{"formula": "NiRhAl2", "sg": "P4/mmm", "xc": "BEEF-vdW", "bulk modulus [GPa]": 170}
{"formula": "InAl2Te3", "sg": "C2/m", "xc": "PET-OMAD-S+D3(BJ) (machine-learned potential)", "bulk modulus [GPa]": 30}